ZnIn2SnP4 in Fmm2 by HSE06 → theoretical band gap 1.55 eV
stannite Cu2CdSnS4 in I-42m, +0.5% uniaxial strain along [100] by r²SCAN → theoretical band gap 0.31 eV; vs experiment: unstrained Cu2CdSnS4 (stannite, I-42m): band gap 1.29 eV (direct)
La2STeH2 in P-3m1 by DD-RSH-CAM → theoretical band gap 2.61 eV
Ba1 S4 Ti1 in C2/c, monoclinic, -2% equibiaxial strain in (100) by HSE06 → theoretical band gap 2.30 eV